{"compound": "WTaSi4(110) surface", "space_group": "#123", "system": "11.4-Å-thick slab", "method": "SOGGA", "γ_surf [J/m^2]": 2.72}
{"compound": "ordered Ga0.2Al0.8N(100) surface", "space_group": "#82", "system": "13.9-Å-thick slab", "method": "rSCAN", "remark": "doubtful: it includes the strain energy of another functional's geometry", "γ_surf [J/m^2]": 4.39}